Within DFT (PBE), Sn4Se7S (R3m) is found to have an energy of mixing from SnS2 and SnSe2 in the Fd-3m structure of 2.340 meV/atom.